{"compound": "ZrSiC2", "space_group": "Pm", "method": "RPBE", "remark": "doubtful: it includes the strain energy of another functional's geometry", "E_form [eV/atom]": -0.25}